First-principles data

Ga2SiO5 (P-1)
functional: r2SCAN
net magnetic moment: 0.00 μB/atom

CdZnSeS (R3m)
functional: r²SCAN+rVV10
lattice thermal conductivity along a at 300 K by the Boltzmann equation in r2SCAN: 5.13 W/(m K)
lattice thermal conductivity along b at 300 K by the Boltzmann equation in r2SCAN: 5.13 W/(m K)
lattice thermal conductivity along c at 300 K by the Boltzmann equation in r2SCAN: 5.58 W/(m K)
free path beyond which half of the heat is carried at 300 K by the Boltzmann equation in r2SCAN: 90.1 nm
mean lattice thermal conductivity with one isotope of each element at 300 K by the Boltzmann equation in r2SCAN: 5.38 W/(m K)
share of the heat-carrying phonons' scattering that is by four-phonon collisions at 300 K by the Boltzmann equation in r2SCAN: 23.2 %

ScZrGe4 (Pmmn), spin-orbit: if heavy
functional: phonons alone in r²SCAN, at 300 K
phonon-limited resistivity at 300 K in r2SCAN, with any correction for spin-orbit coupling: 24.83 μΩ cm
mean free path of electrons at 300 K in r2SCAN, with any correction for spin-orbit coupling: 8.4 nm

Pd8GaGe2 (C2/m)
functional: r2SCAN
density: 10.69 g/cm³
energy above competing phases: 29 meV/atom
cohesive energy: 4.41 eV/atom
states at Fermi level: 0.40 per eV per atom

D022 HfGa3 (I4/mmm)
functional: r2SCAN
density: 9.60 g/cm³
energy above competing phases: -36 meV/atom
cohesive energy: 4.15 eV/atom
states at Fermi level: 0.24 per eV per atom

tetragonal CsN3 (I4/mcm)
functional: r²SCANh
static dielectric constant: 5.7

B2 YRh (Pm-3m), (111) surface
functional: r2SCAN
surface energy: 1.52 J/m2

Cu3GeS4 (I-42m)
functional: r2SCAN
spin polarisation of the current, negative for the minority spin: 0.00 %
lowest plasma frequency of any direction: 2.86 eV
highest plasma frequency of any direction: 2.92 eV
resistivity times mean free path: 20.1 10⁻¹⁶ Ω m²
resistivity times mean free path, along the best axis: 19.4 10⁻¹⁶ Ω m²
resistivity times mean free path, along the worst axis: 21.6 10⁻¹⁶ Ω m²

MgBeSi2As4 (I-4), temperature: 900, bands: hse06, carriers: holes, doping: 19
functional: r²SCAN's bands fitted to HSE06's (without spin-orbit coupling)
band gap of the bands used, in HSE06: 1.78 eV

TiSe5 (Cmcm)
functional: r2SCAN
remark: only rough, in a semimetal
ratio of the second-greatest to the greatest of the three principal plasma energies: 0.65

MgPd5P (P4/mmm)
functional: r²SCAN, from the Fermi surface
mean plasma frequency: 4.23 eV

LaPdP (P63/mmc)
functional: r²SCAN, Reuss's bound at 300 K
Reuss bulk modulus at 300 K by r2SCAN: 102.5 GPa